Computed values

Q: What does PET-MAD-S 1.6+D3(BJ) (machine-learned potential) give for PNBrCl (Cm, No. 8) (2/2 superlattice)?
A: The ΔE$_f$ is -0.7 eV per atom.

Q: What does DFT (r2SCAN) give for the Hf-Nb-Cr compound HfNbCr$_4$ (F-43m, No. 216)?
A: The cell parameter a is 6.980 Å, the mass per unit volume is 9.362 g/cm³, the average nearest-neighbor distance is 2.607 Å and the mean bond length at the Nb site for 16-fold coordination is 2.926 Å.